Computed values

| Formula | Symmetry | Theory | Remark | top zone-centre optical mode [cm⁻¹] |
|---|---|---|---|---|
| CoPdPt2 | No. 123 | DFT (PBEsol) | without LO-TO splitting | 257 |
| ordered Ga0.5Al0.5Sb | No. 29 | PET-OMat-S (machine-learned potential) | without LO-TO splitting | 285 |
| Cu4Ga2ScZr | No. 187 | DFT (PBEsol) | without LO-TO splitting | 252 |
| Zr2PtSi2 | Immm | DFT (PBEsol) | without LO-TO splitting | 462 |